Computed values

Task: estimate the GGA-PBEsol result for Vac$_\text{Nb}^{0}$ (next to 2 Ge, 2 Nb, 6 Si and 2 Ti) in Ti$_{4}$Nb$_{4}$Si$_{5}$Ge$_{3}$ (Pm, No. 6) (32 atoms per supercell, pure elements as reference).
Answer: formation energy 2.07 eV